DFT results

monoclinic In2Al3GaN6 (Cm, monoclinic) / SCAN / energy of mixing from InGa2N3 and InAl2N3 in the Cm structure -0.041 meV/atom
In2AlGa3N6 (Cm) / GGA-PBEsol (remark: doubtful: it includes the strain energy of another functional's geometry) / energy of mixing from InGa2N3 and InAl2N3 in the Cm structure -0.091 meV/atom